* the reaction Ir(CH2CH)(C2H4)* → Ir(C2H4)* + CH2CH* on Ir(100): RPBE//rev-vdW-DF2 activation energy from the adsorbed reactant 0.36 eV
* reaction Rh(CH2CHCHCH2)(Cp)* → Rh(CH2CHCHCH2)* + (Cp)* on Rh(211) precovered with 7.9 O per nm², in-plane cell area 1.78 nm²: rev-vdW-DF2 (remark: this method missed its lab check on clean surfaces' barriers; the layer rearranges into a higher form than its reference, and a lower one may exist; the saddle is mainly another motion than the bond's breaking) activation energy from the adsorbed reactant 0.50 eV, apparent activation energy relative to the gas-phase reactant -1.44 eV